- GeTiO4 in P-4m2, lattice parameters set to GeSnO4 values: B3LYP calculated band gap 3.35 eV
- BiSb3Se2Te4 in Cm, (001) in-plane biaxial strain of -1.6%: HSE06@PBE (remark: doubtful: the step to a band edge, which was taken from another method's bands, may not hold here) calculated band gap 0.00 eV
- ZrSiC2 in P3m1, on the lattice of NbSiC2: PW91 calculated band gap 0.59 eV
- ordered InSe0.5S0.5, 2D form, uniaxial strain of +4.8% parallel to the shortest primitive vector, no Poisson relaxation: HSE06@PBE calculated band gap 1.80 eV
- Pb2Bi2Se5 in P-3m1, (0001) in-plane biaxial strain of -2%: DFT (PBEsol) calculated band gap 0.37 eV
- Cd2InAl3O8 in Cm: DFT (r2SCAN) calculated band gap 1.70 eV
- gray selenium (Se), (0001) in-plane biaxial strain of -1%: vdW-DF-cx calculated band gap 0.26 eV; vs measured: unstrained Se (P3121): band gap 1.8 eV (298 K)
- Ge3Si7 in Cm, -2.4% uniaxial strain along [010], other dimensions held: HSE06@PBE calculated band gap 0.79 eV; vs measured: Si0.70Ge0.30 (alloy, amorphous): optical gap 1.5 eV (film, hydrogenated amorphous alloy)
- Mg3CdZn2S6 in P3m1: HSE06@PBE calculated band gap 2.87 eV
- β-quartz SiO2, uniaxially strained by +1.5% along [1-100], zero transverse strain: HSE06@PBE calculated band gap 7.46 eV; vs measured: unstrained SiO2 (phase not stated): band gap 9.0 eV (300 K)
- Y3GaN4 in P3m1, at a pressure of 8 GPa: DFT-LDA (remark: doubtful) calculated band gap 0.93 eV
- Fe3Co4Ni2Si3 in P-3m1: DFT (PBEsol) calculated band gap 0.00 eV